Calculated properties

clean Ge(100)-p(2×2) with buckled dimers, surface Ge atom (bonded to 3 Ge, and to Si of the adsorbate; 0.5 Å below the adsorbate-free surface's top heavy atom) beside reacted SiCl4 (split into Cl3Si (on Ge) and Cl (on Ge)), at a coverage of 0.78/nm²; PBEsol ΔSCF on r2SCAN+rVV10 geometries (remark: its lab check passed, but had no case like this; a 3p hole stands in for the 3d one; other products may be lower); Ge 3d5/2 core ionization energy (relative to the vacuum level of the surface with no adsorbate, calibrated using one experimental peak) 33.93 eV; germanium 3d5/2 core-electron binding energy shift (ΔCEBE) from the same level in the substrate 0.10 eV
clean Si₀.₅Ge₀.₅(100)-p(2×2) with buckled dimers, surface Ge atom (bonded to 3 Si, and to C of the adsorbate; 0.5 Å below the adsorbate-free surface's top heavy atom) beside intact adsorbed hexafluoroacetylacetone (enol), at a coverage of 0.82/nm²; PBEsol ΔSCF on r2SCAN+rVV10 geometries (remark: its lab check passed, but had no case like this; one random arrangement of the alloy; a 3p hole stands in for the 3d one); Ge 3d5/2 core ionization energy (relative to the vacuum level of the surface with no adsorbate, calibrated using one experimental peak) 34.15 eV; germanium 3d5/2 core-electron binding energy shift (ΔCEBE) from the same level in the substrate 0.23 eV